Simulation summary

Ca6In2O (Fm-3m), +1% biaxial strain in the (110) plane; hybrid DFT (HSE06); computed band gap 0.00 eV
AuNiSn (P-62m, #189), biaxially strained by -0.8% in the (11-20) plane; MS-PBEl; computed band gap 0.00 eV
Ba2Au2Te2Se (C2/m, #12), at the lattice parameters of Ba2Ag2Te2Se; sX-LDA; computed band gap 1.16 eV
TiTaCu5Pt (Pmm2, #25), biaxially strained by -2.4% in the (001) plane; MS-PBEl; computed band gap 0.00 eV
HfPd2Se6 (C2/m, #12); HISS; computed band gap 0.44 eV
BaAg2SiS3Se (Cmm2, #35); vdW-DF-C09; computed band gap 0.85 eV
CsCl-type TiAu, at p = 7.5 GPa; HSEsol; computed band gap 0.00 eV
In2P2SnO8 (P-3); hybrid DFT (HSE06); computed band gap 3.82 eV
Mg2Zn4SeTe5 (P3m1), on the lattice of Cd2Zn4SeTe5; DFT (LDA); computed band gap 0.71 eV
Ga3B2As4Sb (Cm, #8), at the lattice parameters of In3B2As4Sb; evGW@r2SCAN; computed band gap 0.84 eV
thiourea (CH4N2S) phase VI, at p = 3 GPa; rVV10; computed band gap 2.84 eV
Co7Al (Fm-3m); optB86b-vdW; computed band gap 0.00 eV
Mg2TiO4 (P-3m1); hybrid DFT (HSE06); computed band gap 6.04 eV
Pb2HfO4 (I4/mmm, #139), at p = 12 GPa; hybrid DFT (HSE06); computed band gap 2.70 eV
NbCrPt6 (P4/mmm, #123); BEEF-vdW; computed band gap 0.00 eV
Hg2Cu2S3Te (Cm, #8); hybrid DFT (HSE06); computed band gap 0.00 eV